Simulation summary

Q: What does rev-vdW-DF2//r2SCAN+rVV10 give for the reaction O-H* + Ru(EtCp)2 → O-Ru(EtCp)* + EtCpH (Ru(EtCp)2 = bis(ethylcyclopentadienyl)ruthenium) at a full inhibitor layer of butylphosphonic acid (bound by BuPO3H2 + OH* → PC4H10O3* + H2O; 0.7 per nm²) on methylated amorphous SiO2 (a model of SiOCH), with 2.8 Si-CH3 and 1.4 OH per nm² (1.45 nm² cell) (remark: not checked against measurements; one patch of a glass that a learned potential made; the slab may have a lower form)?
A: The apparent activation energy relative to the separated reactants is 1.75 eV, the reaction barrier from the adsorbed state is 2.57 eV, the ΔE_TS, inhibited minus uninhibited surface, each at its best site is 0.54 eV, the reaction energy to the adsorbed products, relative to the separated reactants is 0.95 eV and the reaction energy including product desorption, relative to the separated reactants is 2.38 eV.

Q: What does rev-vdW-DF2//r2SCAN+rVV10 give for the reaction Ru(EtCp)(dmpd) → C14H19Ru* + H* (by C-H scission; Ru(EtCp)(dmpd) = (2,4-dimethylpentadienyl)(ethylcyclopentadienyl)ruthenium) at a full inhibitor layer of aniline (bound by aniline → C6H6N* + ½ H2; 1.9 per nm²), less one molecule per cell, on clean Ru(0001) surface (A = 1.57 nm² per cell) (remark: not checked against measurements)?
A: The apparent activation energy relative to the separated reactants is -0.89 eV, the reaction barrier from the adsorbed state is 0.17 eV, the ΔE_TS, inhibited minus uninhibited surface, each at its best site is 0.27 eV and the reaction energy to the adsorbed products, relative to the separated reactants is -1.71 eV.

Q: What does ωB97M-V//r2SCAN+rVV10 give for the reaction Si-H* + SiH3(NiPr2) → Si-SiH3* + HNiPr2 (ligand exchange on a hydrogen-ended surface) on H-saturated Si(100)-(2×1) dimer surface, one H per dimer atom (A = 1.18 nm² per surface cell) (remark: not checked against measurements)?
A: The E_ads of the unreacted molecule (negative = bound) is -0.55 eV, the E_rxn (separated products vs. separated reactants) is 0.05 eV, the reaction energy from separated reactants to adsorbed products, before desorption is -0.32 eV and the desorption energy of the gaseous product is 0.37 eV.

Q: What does HSE06 on r2SCAN geometries give for an O atom (bonded to 2 In, 1 Ga and 1 Zn at 1.90 to 2.22 Å) in a-InGaZnO₄ (low density, 5.53 g/cc) (quenched structure 6, no defects) (remark: such values missed their lab check; a learned potential made the glass)?
A: The ¹⁷O quadrupole coupling C_Q (eQV_zz/h) is 3.04 MHz.

Q: What does r2SCAN give for an As dopant on a Hf site in m-hafnia (M_tot = 0 μ_B at q = +1, M_tot = 1 μ_B at q = 0) (remark: one charge is never the lowest (negative U); the host also self-traps holes; such barriers missed their lab check, and real ones can be far lower)?
A: The height of the crossing point above the initial-state minimum in the configuration coordinate diagram, hole capture at q = 0 is 0.01 eV and the ΔE_b for h⁺ capture (Marcus), initial charge state 0 is 0.00 eV.

Task: estimate the transition-state theory on r2SCAN+rVV10 result for bis(ethylcyclopentadienyl)ruthenium adsorbed on a-Al₂O₃ with an OH site density of 7.2 sites/nm² (1.11 nm² supercell, gas pressure 10 Pa) (remark: not checked against measurements; includes a surface proton's move; one patch of a glass that a learned potential made; the slab has a lower form).
Answer: log10 of the equilibrium fractional coverage by the intact molecule at 250 °C, ignoring reactions -3.7

Q: What does r2SCAN+rVV10 give for H2 adsorbed on a full inhibitor layer of acetic acid (bound by AcOH → C2H3O2* + ½ H2; 7.4 per nm²) on clean W(110) surface (A = 1.48 nm² per cell)?
A: The minimum distance between hydrogen atoms of the molecule and surface hydrogen atoms is 2.70 Å and the sum of the Bader net atomic charges over the adsorbed molecule is 0.00 e.